First-principles data

| formula | system | functional | remark | top of the occupied states relative to that of the polar Pca2_1 phase, anion-aligned [eV] | conduction band minimum relative to that of the polar Pca21 phase (aligned at the anions) [eV] |
|---|---|---|---|---|---|
| non-polar orthorhombic (Pbcn) Hf0.5Zr0.5O2 with Al on 6.25% of the cation sites and F on 3.12% of the anion sites | stress-free, one quasi-random Hf15Zr15Al2O62F2 cell | HSE06 on r²SCAN+rVV10 geometries | not checked against measurements | -0.23 | 0.18 |
| tetragonal (P42/nmc) phase of Hf<sub>0.75</sub>Zr<sub>0.25</sub>O<sub>2</sub> doped with Gd on 12.5% of cation sites, with 3.12% of the O sites vacant for charge compensation | stress-free, one quasi-random Hf21Zr7Gd4O62 cell | HSE06 on r²SCAN+rVV10 geometries | not checked against measurements; nearer to cubic than to tetragonal; 4f levels left out | -0.01 | 0.39 |
| monoclinic HfO<sub>2</sub> (P21/c) alloyed with Sc and P at 3.12% and 3.12% of the metal sites, respectively | stress-free, one quasi-random Hf30ScPO64 cell | HSE06 on r²SCAN+rVV10 geometries | not checked against measurements | 0.04 | -0.11 |
| monoclinic (P21/c) ZrO2 with Sc on 12.5% of the cation sites and W on 6.25% of the cation sites | stress-free, one quasi-random Zr26Sc4W2O64 cell | HSE06 on r²SCAN+rVV10 geometries | not checked against measurements | -0.01 | 0.08 |
| antipolar orthorhombic (Pbca) Hf<sub>0.5</sub>Zr<sub>0.5</sub>O<sub>2</sub> co-doped with 6.25 cat.% Ba and 6.25 cat.% W | stress-free, one quasi-random Hf14Zr14Ba2W2O64 cell | HSE06 on r²SCAN+rVV10 geometries | not checked against measurements | 0.29 | -0.15 |
| non-polar orthorhombic (Pbcn) HfO2 with La on 12.5% of the cation sites and compensating vacancies on 3.12% of the O sites, with the dopants filling adjacent cation planes in turn, normal to the polar phase's c axis | stress-free, Hf28La4O62 cell | HSE06 on r²SCAN+rVV10 geometries | not checked against measurements; the polar phase is strongly distorted | -0.26 | -0.56 |